- NaCuClBr [R3m]: MACE-MPA-0 (machine-learned potential) cell volume per atom 23.8 Å3/atom
- Cs6OBr4 [#167], cell parameters taken from Cs6OCl4: DFT (PBE) mean nearest-neighbour distance 3.135 Å, average distance from the Br site to the atoms in its nearest-neighbour shell 3.667 Å
- L11 PtCu [#166]: DFT (PBEsol) density of states within about 0.2 eV of the Fermi energy 0.458 states/eV per atom, average vF 6.924 10⁵ m/s
- Mg3SeTe2 [#44], (010) biaxial strain, ε = +0.75%: DFT-LDA minimum optical phonon frequency ω_min at the Γ point (imaginary modes negative) 50.65 cm-1
- RuB2 [Pmmn], +2.4% biaxial strain in the (001) plane: DFT (PBEsol) (remark: without LO-TO splitting) highest optical phonon frequency at Γ 752 cm-1
- BaSnO2 [#36]: rVV10 minimum optical phonon frequency ω_min at the Γ point (imaginary modes negative) -115.8 cm-1
- CrOsHgZn [#99], under an applied pressure of 8 GPa: DFT (PBE) total magnetic moment per atom 0.78 μ_B/atom
- Pt4SSe4Te3 [Pm]: r2SCAN+D3(BJ) (remark: doubtful) density of states within about 0.4 eV of the Fermi energy 0.256 states/eV per atom
- InGaP2 [#156], (0001) biaxial strain, ε = -4.5%: r2SCAN meta-GGA energy relative to the unstrained structure 52.53 meV atom⁻¹, mean in-plane stress (negative in compression) -8.698 GPa
- HfZr3Se8 [#115]: DFT (PBE) cell volume per atom 24.2 Å3/atom
- Sc2Ge2Se5 [#164]: vdW-DF-cx average electron effective mass 0.26 m_e
- tungsten diselenide, free-standing 2D crystal, under an in-plane biaxial strain of -0.5%: SevenNet-l3i5 (machine-learned potential) (remark: without LO-TO splitting) highest optical phonon frequency at Γ 294 cm-1
- Ni3Co3Al2 [#187]: DFT (PBEsol) cell volume per atom 11.0 Å3/atom
- AuCu2Bi3 [#164]: DFT (PBEsol) cell volume per atom 22.2 Å3/atom
- AuAg2Cl3 [Cmcm]: SevenNet-0 (machine-learned potential) (remark: doubtful: it relaxed to a cell whose proportions differ from the given one's by over 8%) cell volume per atom 23.3 Å3/atom
- GeSe, sheet, +0.75% biaxial strain in its plane: HSE06 hybrid DFT ionisation energy 4.92 eV
- carbon [#166], input structure: variant 2 in space group R-3m: DFT-LDA c11 1114 GPa, c12 211.6 GPa, c13 -5.32 GPa, c33 43.59 GPa, c44 -28.80 GPa, energy relative to the R-3m (form 1) phase 5.76 meV atom⁻¹
- Mg2AsTe2 [P63/mmc], at 3 GPa: DFT (PBEsol) volume change -6.118 %
- MgCdZnO3 [#8], uniaxial strain ∥ [001]: +1%: HSE06@PBE calculated Eg 2.41 eV
- Ta3Nb2Ru5 [#10], shear strain of +6.75% between the [001] and [010] directions: DFT (PBE) density of states within about 0.2 eV of the Fermi energy 0.612 states/eV per atom, energy relative to the unstrained structure 22.62 meV atom⁻¹, σ_shear 6.724 GPa
- WMnS2Se2 [#156]: DFT-LDA total magnetic moment per atom 0.19 μ_B/atom
- TiTaO4 [#109]: SevenNet-l3i5 (machine-learned potential) ΔHf -2.86 eV/atom
- Cu2S [Cmcm]: r2SCAN+rVV10 K0 62 GPa
- V2SeS [#187]: DFT (PBEsol) (remark: not the ground state; doubtful: it includes the strain energy of another functional's geometry) ΔHf -0.66 eV/atom